DFT results

| Crystal | Symmetry | System | Functional | Remark | Result |
|---|---|---|---|---|---|
| rhombohedral BeZnSeTe | R3m | - | PBEsol | - | density 5.250 g/cm³; mean distance to the nearest neighbour 2.326 Å; lattice constant a 3.981 Å; lattice constant c 19.43 Å; mean distance from the Be site to its 4 nearest neighbours 2.381 Å |
| BeCu2GeSe4 | I-4 | - | LDA | - | theoretical smallest direct gap 0.408 eV |
| In3Al2P3Sb2 | Imm2 | +1% uniaxial strain along [100] | MACE-MPA-0 (machine-learned potential) | - | energy relative to the unstrained cell 0.613 meV/atom; uniaxial stress, positive in tension 0.714 GPa |
| tetragonal ScCr2Si2 | I4/mmm | on the lattice of SmCr2Si2 | PBEsol | - | density of states within about 0.2 eV of the Fermi level 0.967 states/eV per atom; largest spin moment on one atom 0.627 μB |
| YTi3N4 | P63/mmc | - | MACE-MPA-0 (machine-learned potential) | - | volume 11 Å³ per atom |
| YAB (YAl3B4O12) | R32 | at 4 GPa | HSE06 | doubtful | hole mass (harmonic mean over directions) 6.278 m_e |
| rhombohedral Na2CuSnCl6 | R3 | at 1 GPa | WC | - | theoretical band gap 0.0 eV |
| MnNi7 | P-6m2 | - | PET-OMat-S (machine-learned potential) | - | elastic constant C44 61.29 GPa; Poisson's ratio (Hill average) 0.306; longitudinal speed of sound in a polycrystal 5.704 km/s; transverse speed of sound in a polycrystal 3.016 km/s; elastic Debye temperature 450.5 K |